Computed values

Ni (Fm-3m), foreign Cd atom on the (111) crystal face, unreconstructed, with the A step (close-packed, with a square microfacet), on the vicinal (557) surface with terraces 12.0 Å wide, one Cd per 7.3 Å of step, with Cd attached to the step as an adatom by r²SCAN+rVV10 on rescaled PBEsol geometries => μ(Cd) 0.0 μB